First-principles data

According to linear response in r2SCAN, Pd₂AgAu (space group #139) has a λep (r2SCAN) of 0.14. According to linear response in r2SCAN, ordered Ba₀.₇₅Sr₀.₂₅Sn₀.₇₅Si₀.₂₅ (space group #38) has a λep (r2SCAN) of 0.20.